Task: estimate the r²SCAN result for Au grain-boundary diffusion in fcc Cu along the Σ5 (310)[001] symmetric tilt boundary (remark: this method missed its lab check).
Answer: E_m of the substitutional Au–Cu vacancy pair along [001] 0.99 eV, E_m of the substitutional Au–Cu vacancy pair along [13̄0] 1.16 eV, activation energy for migration of the Au interstitial or interstitialcy along [001] 1.17 eV and activation energy for migration of the Au interstitial or interstitialcy along [13̄0] 1.32 eV